DFT results

Ga2CuLiTe4 (I-4) / hybrid DFT (HSE06) / magnetic moment per atom: 0.00 μB/atom
LuCu6In6 (Immm) / DFT (r2SCAN) / magnetic moment per atom: 0.00 μB/atom
Bi3Se4Br (C2/m) / r2SCAN+rVV10 / magnetic moment per atom: 0.00 μB/atom
CdSb2F8 (C2/c) / optB86b-vdW / magnetic moment per atom: 0.00 μB/atom
MgAg2GeSe4 (I-4) / DFT (r2SCAN) / magnetic moment per atom: 0.00 μB/atom
FeBi3O7 (Imma) / DFT (r2SCAN) / magnetic moment per atom: 0.00 μB/atom
RhY2Si2 (C2/m) / DFT (r2SCAN) / magnetic moment per atom: 0.12 μB/atom
Sb2Se3 (Pnma) / HSE06+D3 / magnetic moment per atom: 0.00 μB/atom
SmRbS2 (R-3m) / DFT (r2SCAN) (remark: 4f moments left out) / magnetic moment per atom: 0.00 μB/atom
SnMgCu2Te4 (I-42m) / r2SCANh / magnetic moment per atom: 0.00 μB/atom
NiEr2S (R-3m) / DFT (r2SCAN) (remark: 4f moments left out) / magnetic moment per atom: 0.00 μB/atom
Co2(SeO3)F2 (Pnma) / r2SCAN+U / magnetic moment per atom: 0.00 μB/atom
HfTa2Te6 (C2/m) / optB86b-vdW / magnetic moment per atom: 0.00 μB/atom
Ag3Hg2In3Te8 (P-4) / r2SCAN+rVV10 / magnetic moment per atom: 0.00 μB/atom
Fe2Rb4O5 (C2/c) / r2SCAN+U / magnetic moment per atom: 0.00 μB/atom
LiPN2 (I-42d) / r2SCANh / magnetic moment per atom: 0.00 μB/atom
BiMg2N (Cmcm) / DFT (r2SCAN) / magnetic moment per atom: 0.00 μB/atom
HgSbAs (R3m) / rev-vdW-DF2 / magnetic moment per atom: 0.00 μB/atom
Al4Mn (I4/m) / DFT (r2SCAN) / magnetic moment per atom: 0.00 μB/atom
Ca2AsCl (R-3m) / r2SCAN+rVV10 / magnetic moment per atom: 0.00 μB/atom
Sc3NS3 (Pnma) / hybrid DFT (HSE06) / magnetic moment per atom: 0.00 μB/atom
GaCaGe (P3m1) / rev-vdW-DF2 / magnetic moment per atom: 0.00 μB/atom
FeMn3Sc2 (Cmcm) / DFT (r2SCAN) (remark: the magnetic order is undecided) / magnetic moment per atom: 0.58 μB/atom
ordered YTe0.25Se0.75 (P63/mmc) / DFT (r2SCAN) / magnetic moment per atom: 0.00 μB/atom
InSbSe2 (R-3m) / r2SCAN+rVV10 / magnetic moment per atom: 0.00 μB/atom
CdCuAgSiTe4 (I-4) / DFT (r2SCAN) / magnetic moment per atom: 0.00 μB/atom
CdPtCa (Pnma) / DFT (r2SCAN) / magnetic moment per atom: 0.00 μB/atom
MgBi4Te7 (P-3m1) / r2SCAN+rVV10 / magnetic moment per atom: 0.00 μB/atom
ScO2 (C2/m) / DFT (r2SCAN) / magnetic moment per atom: 0.00 μB/atom
Cu3Ni2Ca (Cmmm) / DFT (r2SCAN) / magnetic moment per atom: 0.00 μB/atom
zircon-type VErO4 / r2SCAN+U (remark: 4f moments left out) / magnetic moment per atom: 0.00 μB/atom
GaAl2P3 (Imm2) / hybrid DFT (HSE06) / magnetic moment per atom: 0.00 μB/atom